| compound | system | method | remark | site-projected s spin magnetisation (PAW sphere) [electrons] | p-projected spin density integrated over the atomic PAW sphere [electrons] | net spin of d character in the atom's projector augmented-wave sphere [electrons] |
|---|---|---|---|---|---|---|
| amorphous InGaZnO<sub>4</sub> (a-InGaZnO<sub>4</sub>) | Zn atom (neighbours O at 1.89, 1.93 and 1.99 Å; nearest metal Ga at 2.91 Å; 2.24 Å from the defect) at an O vacancy (charge +1; the missing O was bonded to 2 In, 1 Ga and 1 Zn; nearest metals In at 2.0 Å, Zn at 2.2 Å, Ga at 2.3 Å, In at 2.8 Å and Zn at 3.2 Å) | r2SCAN meta-GGA | a learned potential made the glass; it may ionize in a larger cell; this form is never the stable one in HSE06 | 0.014 | 0.019 | 0.011 |